Computed values

LiNbRuSi (F-43m) by LDA → G_Hill 97.74 GPa, VRH Young's modulus 252.4 GPa, C11 282.6 GPa, C12 160.9 GPa, C44 134.3 GPa
SrZrSeO6 (P312) by DD-r²SCANH → computed band-gap energy 5.09 eV
Zn2InSb2 (I4/mmm), -1.2% (110) biaxial strain by r2SCAN → electronic density of states near the Fermi level (within about 0.2 eV) 0.314 states/eV per atom, ΔE vs. the undeformed cell 0.394 meV atom⁻¹, half-trace of the in-plane stress tensor (compression negative) -0.222 GPa
Rb2K2HgP2 (R-3m) by PET-OMat-S (machine-learned potential) → E_f -0.36 eV atom⁻¹
BaAg2As2 (I4/mmm) by SCAN → electronic density of states near the Fermi level (within about 0.2 eV) 0.367 states/eV per atom
Ba2PbAsBi (Cmc21), on the lattice of Ba2HgAsBi by HSE06 → computed minimum direct band gap 0.642 eV
C5H3Cl2HgI2As (C2/c) by HSE06+D3(BJ) → computed minimum direct band gap 3.135 eV
TaNbRuCo3 (R3m), +0.8% (11-20) biaxial strain by PBEsol → electronic density of states near the Fermi level (within about 0.2 eV) 1.478 states/eV per atom, spin polarisation near the Fermi level -1.52 %, largest local magnetic moment (spin contribution) 0.168 Bohr magnetons, ΔE vs. the undeformed cell 2.060 meV atom⁻¹, half-trace of the in-plane stress tensor (compression negative) 3.677 GPa